Simulation summary

With r²SCAN+rVV10, we obtain for hexagonal C (0001)/cubic HfB12 (111) a contact potential difference Φ(C) − Φ(HfB12) of -1.02 eV.